r2SCAN meta-GGA gives a dilute Ag solute in ThCr2Si2-type SrCo2Si2 [I4/mmm] (remark: it replaces Co; with a chemical potential of -0.22 eV for the replaced atom) a heat of solution from its element of 1.43 eV.
r2SCAN meta-GGA predicts that Sn as a dilute alloying solute in CuAu-type PtNi (remark: it replaces Ni; with a chemical potential of -0.16 eV for the replaced atom) has a heat of solution from its element of -0.64 eV.
r2SCAN meta-GGA gives Al as a dilute alloying solute in NiV3 [Pm-3n] (remark: it replaces Ni; with a chemical potential of -0.68 eV for the replaced atom) a heat of solution from its element of -0.70 eV.
r2SCAN meta-GGA gives Pt as a dilute alloying solute in D8m pentatungsten trisilicide (remark: it replaces Si; with a chemical potential of -0.47 eV for the replaced atom) a heat of solution from its element of -0.26 eV.
r2SCAN+rVV10 gives a dilute In solute in hexagonal Sb2Te [P-3m1] (remark: it replaces Sb; with a chemical potential of 0.0 eV for the replaced atom) a heat of solution from its element of -0.63 eV.
r2SCAN meta-GGA predicts that Sc as a dilute alloying solute in NbAs (niobium monoarsenide) [I4_1md] (remark: it replaces Nb; with a chemical potential of -1.35 eV for the replaced atom) has a heat of solution from its element of -1.64 eV.
r2SCAN meta-GGA predicts that a dilute In solute in Ti3Cu3O [Fd-3m] (remark: it replaces Cu; with a chemical potential of -0.02 eV for the replaced atom) has a heat of solution from its element of 0.04 eV.
r2SCAN meta-GGA predicts that Mo as a dilute alloying solute in Y8Si11 [Imm2] (remark: it replaces Si; with a chemical potential of -0.2 eV for the replaced atom) has a heat of solution from its element of 0.60 eV.
r2SCAN meta-GGA gives Sb as a dilute alloying solute in ZrSi2-type hafnium disilicide (remark: it replaces Si; with a chemical potential of 0.0 eV for the replaced atom) a heat of solution from its element of 1.19 eV.
r2SCAN meta-GGA gives Si as a dilute alloying solute in Pt5Se4 [P2_1/c] (remark: it replaces Se; with a chemical potential of -0.84 eV for the replaced atom) a heat of solution from its element of -0.86 eV.
r2SCAN meta-GGA gives Zn as a dilute alloying solute in Cu2Sr2O5 [Pbam] (remark: it replaces Cu; with a chemical potential of -0.94 eV for the replaced atom) a heat of solution from its element of -1.98 eV.
r2SCAN meta-GGA predicts that Nb as a dilute alloying solute in Zn20Ni2Zr [Fd-3m] (remark: it replaces Zr; with a chemical potential of -2.37 eV for the replaced atom) has a heat of solution from its element of -1.30 eV.
r2SCAN meta-GGA gives S as a dilute alloying solute in Ga6Fe6Mn [Immm] (remark: it replaces Ga; with a chemical potential of -0.14 eV for the replaced atom) a heat of solution from its element of -0.51 eV.
r2SCAN meta-GGA gives Al as a dilute alloying solute in Sn3Pt2 [P6_3/mmc] (remark: it replaces Sn; with a chemical potential of -0.13 eV for the replaced atom) a heat of solution from its element of -0.93 eV.
r2SCAN meta-GGA gives a dilute S solute in β-Sn [I41/amd] (remark: it replaces Sn) a heat of solution from its element of 0.04 eV, a change of volume of -6.6 Å³ per solute atom and a strongest binding with a neighbouring vacancy of 0.33 eV.
r2SCAN meta-GGA predicts that dilute O incorporated on the B sublattice in Ti6Si2B [P-62m] (remark: with a chemical potential of -1.97 eV for the replaced atom) has a heat of solution from its element of -4.67 eV.
r2SCAN meta-GGA gives Bi as a dilute alloying solute in Zr3Se [Pnma] (remark: it replaces Se; with a chemical potential of -3.17 eV for the replaced atom) a heat of solution from its element of -0.75 eV.
r2SCAN meta-GGA predicts that P as a dilute alloying solute in Ir2BaSi2 [P2_1/c] (remark: it replaces Si; with a chemical potential of -1.85 eV for the replaced atom) has a heat of solution from its element of -2.11 eV.
r2SCAN meta-GGA gives Ba as a dilute alloying solute in D88 pentatitanium trisilicide (remark: it replaces Ti; with a chemical potential of -0.71 eV for the replaced atom) a heat of solution from its element of 4.19 eV.
r2SCAN meta-GGA predicts that Cu as a dilute alloying solute in RhTe (rhodium monotelluride) [P6_3/mmc] (remark: it replaces Te; with a chemical potential of -0.73 eV for the replaced atom) has a heat of solution from its element of 0.36 eV.
r2SCAN meta-GGA gives Zn as a dilute alloying solute in AuMg2Ca [Cmcm] (remark: it replaces Au; with a chemical potential of -1.71 eV for the replaced atom) a heat of solution from its element of -0.32 eV.
r2SCAN meta-GGA predicts that Al as a dilute alloying solute in Co3W [P-6m2] (remark: it replaces W; Another defect let the crystal relax to a form that is 4 meV per atom lower, so the crystal may be unstable, though in a metal so small a gain may come from the sampling of k-points; with a chemical potential of 0.0 eV for the replaced atom) has a heat of solution from its element of -1.80 eV.
r2SCAN meta-GGA predicts that S as a dilute alloying solute in orthorhombic molybdenum digermanide (remark: it replaces Ge; with a chemical potential of -0.14 eV for the replaced atom) has a heat of solution from its element of 0.39 eV.
r2SCAN meta-GGA predicts that dilute O incorporated on the B sublattice in Ti3B4 [Immm] (remark: with a chemical potential of -1.59 eV for the replaced atom) has a heat of solution from its element of -2.80 eV.